Computed values

Hf0.5Zr0.5O2:Gd (Pca2₁, 6.25% cation-site substitution, 1.56% of O sites vacant for charge balance), (001) film with εxx = εyy = -3% in the film plane, one Hf15Zr15Gd2O63 SQS supercell, homogeneous reversal via space group Pbcm, O atoms traversing the cation planes
functional: DFT (PBEsol)
remark: the same calculation in r2SCAN+rVV10 missed its lab check; real films switch at far lower fields
intrinsic coercive field from the path's steepest slope (forward): 18.0 MV/cm
intrinsic coercive field from the path's steepest slope (backward): 15.9 MV/cm

gaseous ScI, name: scandium monoiodide
functional: B2GP-PLYP-D3(BJ)//ωB97X-D3(BJ)
remark: the singlet is spin-contaminated, so the true gap may differ much; a ground state's spin is unsure
electronic energy of the singlet relative to the triplet: 0.05 eV

bare W(110) surface, reaction Ta(NMe2)5 → Ta(NMe2)4* + NMe2* (Ta(NMe2)5 = pentakis(dimethylamido)tantalum) at a full inhibitor layer of (dimethylamino)trimethylsilane (bound by SiMe3(NMe2) → SiC5H14N* + ½ H2; 2.0 per nm²), less one molecule per cell,, 1.48 nm² of surface per supercell
functional: rev-vdW-DF2//r2SCAN+rVV10
remark: not checked against measurements; a product has no bond to the surface, and might desorb
reaction energy (from the separated reactants to the adsorbed products): -0.90 eV

oxygen vacancy (V_O) close to the interface between amorphous SiO2 and amorphous InGaZnO4, 3.0 Å deep in the a-SiO2 layer measured from interface 2, bonded to 2 Si
functional: HSE06 hybrid DFT
remark: one site in one model; one charge is only metastable; not converged with the cell's size; this method missed its lab check; includes rebonding
vertical level above valence band of amorphous InGaZnO4 (charge +1 to +2): 0.52 eV
relaxation energy after the vertical transition (charge +1 to +2): 5.31 eV
mass-weighted displacement ΔQ between the charge states (+2/+1): 13.6 amu^½ Å

Mo(110) with 3.6 F/nm² on the terrace, etch step *MoOF + *F → MoOF2(g) (the Mo is an adatom, and takes F from the terrace), periodic surface cell, 1.12 nm² in area
functional: transition-state theory on rev-vdW-DF2//r2SCAN+rVV10
remark: not checked against measurements; a higher saddle may lie on the way; a lower path may exist; the products lie above the transition state
log10 of the rate constant of crossing the barrier in s⁻¹ (25 °C): 0.6
log10 of the rate constant of crossing the barrier in s⁻¹ (250 °C): 5.8
log10 of the rate constant of crossing the barrier in s⁻¹ (600 °C): 8.5

gaseous PH2(SH), name: (sulfanyl)phosphine
functional: ωB97M-V//ωB97X-D3(BJ)
change in the cation's energy on relaxing from the neutral's geometry: -0.81 eV

amorphous SiO2 with one OH group to six Si (modelled as Si36O75H6), one H2O molecule, at one cell's lowest site, centred 1.99 Å from the nearest atom of the undisturbed glass, closest contact O to H 1.74 Å
functional: r2SCAN on r2SCAN+rVV10 geometries
remark: not checked against measurements; the glass is a bond-switching model
solution energy (from the free gas, negative if bound): -0.60 eV

the aqueous cleavage of the Si-N bond of Si(OPO(OH)2)(OH)2-NHSiH3 (a cluster model of nitride in phosphoric acid) by OH⁻, 3 further explicit waters, etchant at 1 mol/L, associative path
functional: ωB97M-V/SMD//B3LYP-D4
remark: this method missed its lab check
electronic energy of the reactant complex relative to the separated reactants: -173.0 kJ/mol
electronic energy of the first transition state relative to the separated reactants (Si-O forms and H transfer): -118.2 kJ/mol
electronic energy of the intermediate relative to the separated reactants (adduct): -185.5 kJ/mol
electronic energy of the second transition state relative to the separated reactants (Si-N breaks): -160.3 kJ/mol
electronic energy of the product complex relative to the separated reactants: -198.2 kJ/mol

hydroxylated α-cristobalite SiO2(101) with 4.9 single silanols per nm², etch step (*O)3Si(OH) + SF4(g) → (*O)3SiF + SF3(OH)(g) (SF4 replacing OH), periodic surface cell, 1.63 nm² in area
functional: RPBE//r2SCAN+rVV10
remark: r2SCAN+rVV10 missed its lab check on barriers
activation barrier (from the adsorbed state): 1.01 eV
transition-state energy (relative to the separated reactants): 1.06 eV
reverse barrier (from the adsorbed products): 1.21 eV
overall barrier (largest rise from any state to a later one, desorption included): 1.14 eV

bixbyite-type Y2O3(111) prehydroxylated with 3.1 OH/nm² in bridge sites, after uptake of 4.1 HF/nm², reaction HF(g) → HF(surface, split or whole), periodic surface cell, 1.94 nm² in area
functional: RPBE//r2SCAN+rVV10
remark: not checked against measurements
mean reaction energy (from zero up to this coverage): -1.54 eV
mean reaction energy (from 3.1 per nm² up to this coverage): -1.45 eV

bare Cu(111), reaction [C5H4N]* + HfCl4 → Cl* + [C5H4N]HfCl3* at a full inhibitor layer of pyridine (bound by pyridine → C5H4N* + ½ H2; 4.7 per nm²), less one molecule per cell,, 1.48 nm² cell
functional: rev-vdW-DF2//r2SCAN+rVV10
remark: not checked against measurements
reaction energy (from the separated reactants to the adsorbed products): 0.22 eV

N-covered Al(110) at a coverage of 6.7 N atoms/nm², starting from the clean surface, reaction 1/2 N2(g) → N(surface), periodic surface cell, 0.90 nm² in area
functional: rev-vdW-DF2//r2SCAN+rVV10
remark: r2SCAN+rVV10 missed its lab check; a rebuilt layer, which a real surface needn't reach
mean reaction energy (from zero up to this coverage): -1.79 eV
mean reaction energy (from 4.4 per nm² up to this coverage): -2.12 eV

a-Ga2O3, O vacancy (charge +1; the missing O was bonded to 3 Ga; nearest metals Ga at 1.7 Å, Ga at 1.8 Å, Ga at 2.1 Å, Ga at 3.1 Å and Ga at 3.1 Å)
functional: LAK on r2SCAN geometries
remark: not checked against measurements; a learned potential made the glass; this form is never the stable one in HSE06
standard deviation of the whole ESR pattern from In, Ga and H hyperfine splittings: 102.8 mT
standard deviation of the whole ESR pattern from In, Ga and H hyperfine splittings (without the nucleus that adds most): 12.5 mT
participation ratio of the spin (as a share of a cell of about 180 atoms): 0.033

gas-phase protonolysis TS for TiBr4 + HI → TiBr3I + HBr, on the singlet surface
functional: ωB97X-D3(BJ)
H-Br distance (forming bond): 1.73 Å
H-Br Mayer bond order (forming bond): 0.39

Ir(111)-(2×2) with 0.25 ML of O in fcc sites, Si atom (bonded to 2 F, and to O and Ir of the surface) of intact adsorbed SiF2, adsorption density 0.98 nm⁻²
functional: r2SCAN ΔSCF on r2SCAN+rVV10 geometries
remark: its lab check passed, but had no case like this; a bond of the surface opens
core-level Si 2p3/2 binding energy (from the Fermi level, calibrated to one measured line): 100.52 eV

scission of chemisorbed SiCl3I into adsorbed SiCl2I and adsorbed Cl on CsCl-type RuSi(110) with Ru/Si termination
functional: rev-vdW-DF2
remark: this method missed its lab check; only an estimate, as no saddle converged
activation barrier from the adsorbed reactant: 0.13 eV
energy of the transition state relative to the gas-phase reactant: -0.61 eV